rev-vdW-DF2 run on O2 adsorbed on Si/Ti-terminated C54-TiSi2(131) (axes a < b < c) (remark: some starts fell apart, so it may be short-lived) finished: minimum adsorbate–surface O–Ti distance = 1.87 Å, minimum adsorbate–surface O–Si distance = 1.73 Å, intra-adsorbate O–O bond length = 1.46 Å